| Crystal | Space group | System | Functional | Remark | Result |
|---|---|---|---|---|---|
| TiNbC2 | P4/mmm | (110) surface, 6.6 Å film | DFT (PBE) | - | density of states within about 0.2 eV of the Fermi level 0.265 states/eV per atom |
| rock-salt LaAs | Fm-3m | (110) surface, 19.7 Å film | DFT (PBEsol) | - | density of states within about 0.2 eV of the Fermi level 0.227 states/eV per atom |
| ZrCuSn2 | P4/nmm | - | vdW-DF-C09 | - | density of states within about 0.2 eV of the Fermi level 0.482 states/eV per atom |
| AlB2-type MgB2 | #191 | - | DFT (PBEsol) | - | density of states within about 0.2 eV of the Fermi level 0.235 states/eV per atom; mean Fermi velocity 8.407 10⁵ m/s |
| In | - | (001) film, about 7 Å thick, with Sb for the outermost In | DFT-LDA | - | density of states within about 0.2 eV of the Fermi level 0.767 states/eV per atom |
| LiGeSi(11-20) slab | #160 | film 11.6 angstroms in thickness | RPBE+D3 | - | density of states within about 0.2 eV of the Fermi level 0.313 states/eV per atom |
| cobalt cadmium arsenide CoCdAs | #129 | (1 0 0)-oriented surface, film 10.0 angstroms in thickness | DFT (PBEsol) | - | density of states within about 0.2 eV of the Fermi level 0.785 states/eV per atom; largest spin moment on one atom 0.004 μB |
| tantalum indium sulfide TaInS2 | #187 | (11-20)-oriented surface, film 8.2 angstroms in thickness | DFT (PBEsol) | - | density of states within about 0.2 eV of the Fermi level 0.559 states/eV per atom |
| full-Heusler LiIrGa2(1 1 0) slab | - | film 10.6 angstroms in thickness | DFT-LDA | - | density of states within about 0.2 eV of the Fermi level 0.407 states/eV per atom |
| dhcp Pd | P63/mmc | (10-10) surface, 9.5 Å film | r2SCAN+rVV10 | - | density of states within about 0.2 eV of the Fermi level 2.036 states/eV per atom |
| ruthenium nickel silicide RuNiSi2 | - | (110) film, ≈8-Å-thick layer | DFT (PBE) | - | density of states within about 0.2 eV of the Fermi level 0.562 states/eV per atom |
| Zr3Si2 | P4/mbm | (100) surface, 10.7 Å film | DFT (PBE) | - | density of states within about 0.2 eV of the Fermi level 1.002 states/eV per atom |
| PtSTe | #186 | - | DFT-LDA | - | density of states within about 0.2 eV of the Fermi level 0.533 states/eV per atom |
| ordered Hf0.5Zr0.5STe | #6 | sheet, layer number N = 1 | DFT-LDA | doubtful | density of states within about 0.2 eV of the Fermi level 0.217 states/eV per atom |
| iridium nickel germanide IrNiGe2 | #31 | (1 0 0)-oriented surface, film 5.4 angstroms in thickness | DFT (PBE) | - | density of states within about 0.2 eV of the Fermi level 0.501 states/eV per atom |
| titanium vanadium silicide TiVSi4 | #38 | (0 1 0)-oriented surface, film 3.5 angstroms in thickness | AM05 | - | density of states within about 0.2 eV of the Fermi level 1.244 states/eV per atom |
| Fe-Co-Ni compound Fe3Co2Ni | #164 | - | DFT (PBE) | - | density of states within about 0.2 eV of the Fermi level 1.238 states/eV per atom; spin polarisation near the Fermi level -75.83 %; shear modulus (Hill average) 38.30 GPa; Young's modulus (Hill average) 107.4 GPa; elastic constant C11 307.7 GPa; elastic constant C12 145.3 GPa |
| sodium copper arsenide NaCuAs | #194 | (11-20)-oriented surface, film 4.1 angstroms in thickness | r2SCAN meta-GGA | - | density of states within about 0.2 eV of the Fermi level 0.860 states/eV per atom |
| Al-Cu compound Al2Cu | #10 | - | DFT-LDA | - | density of states within about 0.2 eV of the Fermi level 0.280 states/eV per atom |
| ScNbPS2 | #160 | sheet, 3 layers thick | PBE+D3(BJ) | - | density of states within about 0.2 eV of the Fermi level 0.439 states/eV per atom |
| PdNiSi2 | P21/m | (110) surface, 8.6 Å film | DFT-LDA | - | density of states within about 0.2 eV of the Fermi level 0.329 states/eV per atom |
| L12 TaCo3 | #221 | - | DFT (PBE) | - | density of states within about 0.2 eV of the Fermi level 0.915 states/eV per atom; mean Fermi velocity 2.630 10⁵ m/s |
| Mo-Al compound MoAl12 | #204 | (0 0 1)-oriented surface, film 11.3 angstroms in thickness | rev-vdW-DF2 | - | density of states within about 0.2 eV of the Fermi level 0.452 states/eV per atom |
| tantalum tungsten selenide TaWSe4 | #8 | - | DFT (PBE) | - | density of states within about 0.2 eV of the Fermi level 0.490 states/eV per atom |
| manganese cadmium silicide Mn2CdSi | #123 | - | rVV10 | - | density of states within about 0.2 eV of the Fermi level 0.540 states/eV per atom; mean Fermi velocity 3.982 10⁵ m/s; spin polarisation near the Fermi level -34.03 %; largest spin moment on one atom 2.190 μB |
| rutile VO2(1 0 0) slab | - | film 11.3 angstroms in thickness | PW91 | - | density of states within about 0.2 eV of the Fermi level 0.419 states/eV per atom; spin polarisation near the Fermi level 98.53 %; largest spin moment on one atom 1.267 μB |
| rock-salt ScBi(0 0 1) slab | - | film 5.9 angstroms in thickness | DFT (PBEsol) | doubtful | density of states within about 0.2 eV of the Fermi level 0.222 states/eV per atom |
| Ag-Sn compound Ag3Sn | #59 | (1 0 0)-oriented surface, film 7.1 angstroms in thickness | DFT-LDA | - | density of states within about 0.2 eV of the Fermi level 0.289 states/eV per atom |
| AgAl5 | C2/m | - | r2SCAN meta-GGA | - | density of states within about 0.2 eV of the Fermi level 0.327 states/eV per atom |
| B11 TiCu | - | - | r2SCAN meta-GGA | - | density of states within about 0.2 eV of the Fermi level 0.576 states/eV per atom; mean Fermi velocity 3.741 10⁵ m/s |
| NiCuSe2S2(1 1 0) slab | #10 | film 8.7 angstroms in thickness | DFT (PBEsol) | - | density of states within about 0.2 eV of the Fermi level 0.584 states/eV per atom |
| Cu2SeBr(11-20) slab | #160 | film 7.7 angstroms in thickness | DFT (PBEsol) | - | density of states within about 0.2 eV of the Fermi level 0.537 states/eV per atom |